Computed values

Formula, Symmetry, System, Theory, Result, expt.
(0001) rhombohedral indium oxide surface, -, 4.8 Å slab, DFT-PBE, electron affinity 4.3 eV, In2O3 (Ia-3): electron affinity = 4.5 eV
BiF3 (bismuth trifluoride), "Pnma, No. 62", -, HSE06@PBE, calculated band gap 6.6 eV, -